Simulation summary

r2SCAN meta-GGA predicts that the Au₃Cu/ZnO(0001) contact has an interfacial energy of 0.95 J/m².